| compound | system | theory | remark | stable charge with the Fermi level at the VBM of orthorhombic Hf0.5Zr0.5O2 [e] | stable charge with the Fermi level at the CBM of orthorhombic Hf0.5Zr0.5O2 [e] |
|---|---|---|---|---|---|
| H interstitial (H_i) near the interface, o-Hf<sub>0.5</sub>Zr<sub>0.5</sub>O<sub>2</sub>(100) on a-Al<sub>2</sub>O<sub>3</sub> | 0.1 Å into the amorphous Al2O3 from interface 1, bonded to 1 O at charge +1, bonded to 2 Al at charge -1 | HSE06 hybrid DFT | one site in one model; shallow levels aren't counted; its depth differs with its charge | 1 | -1 |
| O interstitial (O_i) near the interface, o-Hf<sub>0.5</sub>Zr<sub>0.5</sub>O<sub>2</sub>(100) on a-SiO<sub>2</sub> | 1.0 Å into the amorphous SiO2 from interface 2, bonded to 1 O at charge +2, bonded to 1 Hf + 1 Si at charge -2 | HISS | one site in one model; shallow levels aren't counted; includes a wider rearrangement of the stack; the defect moves or rebonds away from this site; its depth differs with its charge | 2 | -2 |